DFT results

Task: estimate the SevenNet-l3i5 (machine-learned potential) result for NbV2C (space group Cmcm).
Answer: frequency of the lowest Γ-point optical mode (negative values denote imaginary frequencies) 119.6 1/cm